Crystal	Space group	Case	Method	Remark	Result	experiment
Fe2Ni5Pd5	Pmmm, No. 47	Pmmm site ordering, fraction of unlike pairs = 33%	DFT (r2SCAN)	-	density of states within about 0.4 eV of the Fermi level 0.794 states/eV per atom; spin polarisation near the Fermi level -59.81 %; largest spin moment on one atom 3.480 μB; energy relative to the Pmmm order with 67% unlike pairs 1.519 meV/atom	-
Mg5Zn3	Cmmm, No. 65	-	DFT (r2SCAN)	-	density 3.559 g/cm³; mean distance to the nearest neighbour 2.839 Å; lattice constant a 7.292 Å; lattice constant b 9.084 Å; lattice constant c 4.474 Å; mean distance from the Zn site to its first shell of neighbours 2.905 Å	-
Pb2BiNbO6	R3	-	rev-vdW-DF2	-	hole mass (harmonic mean over directions) 0.715 m_e	-
SrZn4Sn	F-43m	-	AM05	-	density of states within about 0.2 eV of the Fermi level 0.441 states/eV per atom	-
WTeO6	Cmmm, No. 65	+1.6% (100) biaxial strain, out-of-plane dimension fixed	DFT (r2SCAN)	doubtful	hole mass (harmonic mean over directions) 1.682 m_e	-
SrMoPO2	P4/mmm, No. 123	-	DFT (r2SCAN)	-	density of states within about 0.2 eV of the Fermi level 0.305 states/eV per atom	-
AlB2	P6/mmm	+2% uniaxial strain along [1-100]	DFT (r2SCAN)	-	lattice constant c 3.268 Å; density 3.127 g/cm³; mean distance to the nearest neighbour 1.951 Å; shortest distance from B to its first shell of neighbours 1.735 Å; longest distance from B to its first shell of neighbours 1.760 Å; mean transverse strain -0.134 %	unstrained AlB2 (C32, P6/mmm): a = 3.01, c = 3.25 Å; unstrained AlB2 (hexagonal, P6/mmm): density = 3.19 g/cm³ (X-ray)
Ta2WN3	P3, No. 143	-3% (0001) biaxial strain	DFT-PBEsol	-	volume 11 Å³ per atom	-
InAl2As3	Imm2, No. 44	uniaxially strained by +1% along [001]	GFN1-xTB (tight binding)	-	energy relative to the unstrained cell 0.239 meV/atom; uniaxial stress, positive in tension 0.346 GPa	-
TiRhPtCu	Pmmm, No. 47	under 6 GPa	DFT-PBEsol	-	density of states within about 0.2 eV of the Fermi level 0.205 states/eV per atom; mean Fermi velocity 4.169 10⁵ m/s	-
Mo2TaSe2Te4	P3m1, No. 156	-	rev-vdW-DF2	-	formation energy -0.4 eV per atom	-
Hf2NbSe3Te3	P3m1, No. 156	+2% (0001) biaxial strain	r2SCAN+rVV10	-	strain normal to the (0001) plane -1.113 %	-